Simulation summary

Compound & Case & Functional & Remark & ΔE_rxn (electronic) [eV] & Gibbs free energy of reaction at 200 °C and 1 bar partial pressure of each gas [eV] & Gibbs free energy of reaction at 300 °C and 1 bar partial pressure of each gas [eV] & Gibbs free energy of reaction at 400 °C and 1 bar partial pressure of each gas [eV] \\
\hline
reaction 2 Al(CH3CH(CH2)CH3)3(g) + RhCp(CO)2(g) → RhAl(s) + AlCp(g) + 6 CH3C(CH2)CH3(g) + 2 CO(g) + 3 H2(g) & - & rev-vdW-DF2 & this method missed its lab check, putting depositions too far uphill & 4.08 & -3.13 & -4.42 & -5.71 \\
the reaction Co(iPr-dad)2(g) + 2 SiH2I2(g) → CoSi2(s) + 3 CH3CCH(g) + 2 CH3CN(g) + 1/2 C2H4(g) + 2 HCN(g) + 5 H2(g) + 4 HI(g) & iPr-dad: 1,4-diisopropyl-1,4-diazabutadiene & RPBE//rev-vdW-DF2 & this method missed its lab check, putting depositions too far uphill & 11.07 & -0.39 & -2.39 & -4.39 \\
reaction Ir(CH2CHCHCH2)Cp(g) + 47/2 H2O2(g) → Ir(s) + 9 CO2(g) + 29 H2O(g) & - & rev-vdW-DF2 & this method missed its lab check, putting depositions too far uphill & -74.41 & -83.49 & -85.30 & -87.05 \\
the reaction Ta((CH3)3CN)(N(CH3)2)3(g) + 3 Al(CH3)3(g) → Al3Ta(s) + CH3C(CH2)CH3(g) + 3 CH3NCH2(g) + 5/4 C2H4(g) + HCN(g) + 3/2 H2(g) + 11/2 CH4(g) & - & r²SCAN+rVV10//rev-vdW-DF2 & this method missed its lab check, putting depositions too far uphill & 4.15 & -1.73 & -2.82 & -3.90 \\
reaction 3 IrF6(g) + 19 SiH2I2(g) → Ir3Si5(s) + 9/2 SiF4(g) + 19/2 SiI4(g) + 19 H2(g) & - & RPBE//rev-vdW-DF2 & this method missed its lab check, putting depositions too far uphill & -42.32 & -46.47 & -47.23 & -48.02 \\
reaction 3 MoO2Br2(g) + 4 CO(g) → Mo(s) + 2 MoOBr3(g) + 4 CO2(g) & - & optB88-vdW//rev-vdW-DF2 & this method missed its lab check, putting depositions too far uphill & -2.18 & -1.03 & -0.85 & -0.67 \\
reaction Ni(dmap)2(g) + 1/2 Si2H6(g) → NiSi(s) + 2 CH3N(CH3)CH2C(CH3)O(g) + 5/2 H2(g) & dmap: 1-dimethylamino-2-propoxide & optB88-vdW//rev-vdW-DF2 & this method missed its lab check, putting depositions too far uphill & 0.03 & -2.70 & -3.19 & -3.68 \\
the reaction Al(CH3CH(CH2)CH3)3(g) + Ni(EtCp)2(g) → NiAl(s) + 2 cyclo[C(CHCH3)CHCHCHCH](g) + 3 CH3C(CH2)CH3(g) + 5/2 H2(g) & - & optB88-vdW//rev-vdW-DF2 & this method missed its lab check, putting depositions too far uphill & 2.29 & -2.28 & -3.08 & -3.88 \\
reaction Ni(Me-amd)2(g) + 5 AlH3(N(CH3)3)(g) → NiAl3(s) + 2 AlH2(Me-amd)(g) + 5 N(CH3)3(g) + 11/2 H2(g) & Me-amd: N,N'-dimethylacetamidinate & r²SCAN+rVV10//rev-vdW-DF2 & this method missed its lab check, putting depositions too far uphill & -3.64 & -7.87 & -8.68 & -9.50 \\
reaction Ti(N(CH3)2)2Cl2(g) + 3 SiH2I2(g) → TiSi2(s) + 2 CH3NCH2(g) + SiCl2(g) + 4 H2(g) + 6 I(g) & - & RPBE//rev-vdW-DF2 & this method missed its lab check, putting depositions too far uphill & 13.83 & 8.58 & 7.58 & 6.58 \\
reaction 3 NiCp(NO)(g) + SiCl4(g) + 7/2 H2(g) → Ni3Si(s) + 3 CpH(g) + 3 NO(g) + 4 HCl(g) & - & r²SCAN+rVV10//rev-vdW-DF2 & this method missed its lab check, putting depositions too far uphill & 3.85 & 1.71 & 1.26 & 0.81 \\
reaction 2 NiCp2(g) + SiH4(g) → Ni2Si(s) + 4 CpH(g) & - & r²SCAN+rVV10//rev-vdW-DF2 & this method missed its lab check, putting depositions too far uphill & -2.86 & -3.36 & -3.51 & -3.65 \\
reaction WBr5(g) + 9/4 Si2H6(g) → WSi2(s) + 5/2 SiBr2(g) + 27/4 H2(g) & - & rev-vdW-DF2 & this method missed its lab check, putting depositions too far uphill & -1.24 & -4.87 & -5.55 & -6.24 \\
the reaction Ru(CO)5(g) + 6 AlH3(N(CH3)3)(g) → RuAl6(s) + 6 N(CH3)3(g) + 5 CO(g) + 9 H2(g) & - & rev-vdW-DF2 & this method missed its lab check, putting depositions too far uphill & 1.31 & -7.01 & -8.61 & -10.21 \\
the reaction Ru(cymene)(chd)(g) + 16 O2(g) → Ru(s) + 16 CO2(g) + 11 H2(g) & chd: 1,3-cyclohexadiene, cymene: p-cymene & optB88-vdW//rev-vdW-DF2 & this method missed its lab check, putting depositions too far uphill & -62.20 & -69.33 & -70.48 & -71.67 \\
reaction 3 MoH2Cp2(g) + SiH4(g) → Mo3Si(s) + 6 CpH(g) + 2 H2(g) & - & r²SCAN+rVV10//rev-vdW-DF2 & this method missed its lab check, putting depositions too far uphill & -0.49 & -3.39 & -4.02 & -4.64 \\
the reaction NiCp(NO)(g) + 2 SiH3CH3(g) → NiSi2(s) + CpH(g) + 3/2 H2(g) + NO(g) + 2 CH4(g) & - & rev-vdW-DF2 & this method missed its lab check, putting depositions too far uphill & -0.90 & -2.19 & -2.47 & -2.74 \\
overall reaction NbF5(g) + (13/2) SiH2I2(g) = NbSi2(s) + (5/4) SiF4(g) + (13/4) SiI4(g) + (13/2) H2(g) & - & optB88-vdW//rev-vdW-DF2 & this method missed its lab check, putting depositions too far uphill & -3.25 & -4.36 & -4.56 & -4.77 \\
reaction 7/12 NbSi2(s) + SiH3N(CH3)2(g) → 1/4 Si3N4(s) + 7/12 NbC(s) + 17/12 SiC(s) + 9/2 H2(g) & - & optB88-vdW//rev-vdW-DF2 & not checked against measurements & -1.89 & -4.18 & -4.51 & -4.85 \\
reaction Ru(dmpd)2(g) → Ru(s) + 17/2 C(s) + 11/2 CH4(g) & dmpd: 2,4-dimethylpentadienyl & r²SCAN+rVV10//rev-vdW-DF2 & this method missed its lab check, putting depositions too far uphill & -5.77 & -8.85 & -9.43 & -9.98 \\
the reaction CoH(PF3)4(g) + 2 Al(CH3)2Cl(g) → CoAl(s) + Al(CH3)Cl2(g) + 4 PF3(g) + 2 CH3(g) + CH4(g) & - & r²SCAN+rVV10//rev-vdW-DF2 & this method missed its lab check, putting depositions too far uphill & 4.47 & 0.73 & 0.03 & -0.66 \\
reaction Rh(acac)3(g) + 6 chd(g) → Rh(s) + 11/2 C6H6(g) + 6 CH3C(CH2)OH(g) & acac: acetylacetonate, chd: 1,3-cyclohexadiene & r²SCAN+rVV10//rev-vdW-DF2 & this method missed its lab check, putting depositions too far uphill & -0.70 & -4.43 & -5.15 & -5.88 \\
the reaction Ti(CH3)Cl3(g) + 9/2 [Al(CH3)2Cl]2(g) → Al3Ti(s) + 6 Al(CH3)Cl2(g) + 13 CH3(g) & - & RPBE//rev-vdW-DF2 & this method missed its lab check, putting depositions too far uphill & 25.51 & 14.55 & 12.57 & 10.62 \\
the reaction 3 RhCl(PF3)2(g) + 11/2 SiH3N(CH3)2(g) → Rh3Si4(s) + 6 PF3(g) + 11/2 CH3NCH2(g) + 3/2 SiCl2(g) + 11 H2(g) & - & rev-vdW-DF2 & this method missed its lab check, putting depositions too far uphill & 1.88 & -9.28 & -11.25 & -13.22 \\
reaction Ru(C6H6)(chd)(g) + 1/3 Si3H8(g) → RuSi(s) + 2 C6H6(g) + 7/3 H2(g) & chd: 1,3-cyclohexadiene & RPBE//rev-vdW-DF2 & this method missed its lab check, putting depositions too far uphill & -2.61 & -4.63 & -4.99 & -5.35 \\
reaction Mo(CO)6(gas) + 4 SiH3Cl(gas) ⟶ MoSi2(solid) + 2 SiCl2(gas) + 6 CO(gas) + 6 H2(gas) & - & RPBE//rev-vdW-DF2 & this method missed its lab check, putting depositions too far uphill & 5.71 & -0.44 & -1.59 & -2.74 \\
reaction 5/2 [Al(N(CH3)2)3]2(g) + TiI4(g) → TiAl(s) + 4 Al(N(CH3)2)2I(g) + 7/2 HN(CH3)2(g) + 7/2 CH3NCH2(g) & - & r²SCAN+rVV10//rev-vdW-DF2 & this method missed its lab check, putting depositions too far uphill & 11.11 & 4.09 & 2.73 & 1.38 \\
reaction 1/2 [Cu(iPr-amd)]2(g) + 3 AlH3(N(CH3)3)(g) → CuAl2(s) + AlH2(iPr-amd)(g) + 3 N(CH3)3(g) + 7/2 H2(g) & iPr-amd: N,N'-diisopropylacetamidinate & r²SCAN+rVV10//rev-vdW-DF2 & this method missed its lab check, putting depositions too far uphill & -1.63 & -4.29 & -4.80 & -5.31 \\
reaction 25/8 IrSi(s) + IrCl(CO)3(g) → 11/8 Ir3Si(s) + 3/2 SiO2(s) + 3 C(s) + 1/4 SiCl4(g) & - & rev-vdW-DF2 & this method missed its lab check, putting depositions too far uphill & -7.73 & -6.29 & -6.01 & -5.73 \\
reaction ScCp2Cl(g) + 4 Al(CH3)3(g) + H2(g) → Al3Sc(s) + AlCl(g) + 2 CpH(g) + 12 CH3(g) & - & optB88-vdW//rev-vdW-DF2 & this method missed its lab check, putting depositions too far uphill & 24.38 & 17.63 & 16.42 & 15.23 \\
reaction 2 Rh(acac)(CO)2(g) + 11 AlH3(N(CH3)3)(g) → Rh2Al9(s) + 2 AlH2(acac)(g) + 11 N(CH3)3(g) + 4 CO(g) + 29/2 H2(g) & acac: acetylacetonate & rev-vdW-DF2 & this method missed its lab check, putting depositions too far uphill & -5.28 & -17.02 & -19.26 & -21.53 \\
reaction 9 CoSi2(s) + Co(tmeda)Cl2(g) → 1/2 Si3N4(s) + 10 CoSi(s) + 6 SiC(s) + 1/2 SiCl4(g) + 8 H2(g) & tmeda: tetramethylethylenediamine & RPBE//rev-vdW-DF2 & this method missed its lab check, putting depositions too far uphill & -3.70 & -9.15 & -9.92 & -10.70 \\